Computed values

DFT-PBEsol gives Hf4Fe3Rh (P4/mmm, No. 123) a volume of 15 Å³ per atom. DFT (LDA) gives Cu2CdSiS2Se2 (Fmm2, No. 42) a calculated band gap of 0.7 eV. DFT-PBEsol predicts that In5GaAs3Sb3 (Pmm2, No. 25) (ε_biax = +1.5% in the (100) plane, all other strains zero) has an energy relative to the unstrained cell of 4.818 meV/atom and a mean in-plane stress, positive in tension of 1.670 GPa. DFT-PBEsol predicts that Fe3Ni5 (R-3m, No. 166) (biaxial ε_∥ = -0.8%, (0001) plane) has a net magnetic moment of 1.3 μB per atom. DFT-HSE06 gives Cd6Mg2Se5Te3 (P3m1) (remark: doubtful: it includes the strain energy of another functional's geometry) a formation energy of -0.8 eV per atom. vdW-DF2 gives RbKCl2F12 (R-3, No. 148) (ε_biax = +2% in the (11-20) plane, all other strains zero) a calculated smallest direct gap of 3.380 eV. Stillinger-Weber (force field) predicts that Cd4ZnHgSe5Te (Cm, No. 8) (ε = +3% along [001], all other strain components zero) has an energy relative to the unstrained cell of 6.820 meV/atom and a uniaxial stress, positive in tension of 2.579 GPa. DFT-r2SCAN gives LaYMn4Si4 (Cmmm) a net magnetic moment of 0.9 μB per atom. rev-vdW-DF2 predicts that 2H-niobium disulphide (biaxial ε_∥ = +2.25%, (0001) plane) has a volume of 19 Å³ per atom. DFT-HSE06 predicts that NaCdInCl6 (P312, No. 149) has a calculated band gap of 4.9 eV. PET-OMat-S (machine-learned potential) gives Ag3BiSe4 (Pmn21, No. 31) a shear modulus (Hill average) of 8.47 GPa, a Young's modulus (Hill average) of 23.85 GPa, an energy relative to the Pc structure of -22.20 meV/atom, a Poisson's ratio (Hill average) of 0.408, a longitudinal speed of sound in a polycrystal of 3.006 km/s and a transverse speed of sound in a polycrystal of 1.184 km/s. AM05 gives RuIr3Co4 (C2/m, No. 12) (spin spiral, turn angle 120°) (remark: doubtful) an energy relative to the parallel start of 60.98 meV per Co atom.